DFT results

| Compound | Space group | System | Functional | Remark | Net spin moment of the cell [μB] | Largest spin moment on one atom [μB] |
|---|---|---|---|---|---|---|
| brownmillerite In₂O₅Sr₂ | Ima2 | P atom occupying an O lattice site (site 3 of 3), 10% P | PBEsol+D3(BJ) | - | 0.995 | 0.535 |
| ordered Hf₀.₅Zr₀.₂₅Ti₀.₂₅S₂ | - | neutral vacant S site (next to 1 Hf and 2 Ti) in a sheet, 36-atom cell | GGA-PBE | doubtful: the moment doesn't fit the electron count, so bands are partly filled on this k-mesh | 1.191 | 0.470 |
| ScAl3O6 | R3 | neutral Al vacancy (site 3 of 3), 40-atom cell | GGA-PBEsol | - | 3 | 0.292 |
| GaAlN2 | Cm | neutral N vacancy (site 4 of 6), 24-atom cell | GGA-PBEsol | doubtful | 0.021 | 0.004 |
| ordered Na₀.₅Li₀.₅Ta₀.₅Nb₀.₅O₃ | R3 | neutral vacant Ta site, 40-atom cell | r²SCAN | - | 5 | 1.005 |
| SnSi9 | Cm | neutral Si vacancy (site 8 of 9), 30-atom cell | RPBE | doubtful: the moment doesn't fit the electron count, so bands are partly filled on this k-mesh | 0.673 | 0.289 |
| sillimanite (Al₂O₅Si) | - | N atom occupying an O lattice site (next to 1 Si), 1 in 20 | DFT-LDA | - | 1 | 0.759 |
| willemite-II trisilicon tetranitride | I-43d | Ga atom occupying a Si lattice site, 1 in 12 | GGA-PBEsol | - | 1 | 0.037 |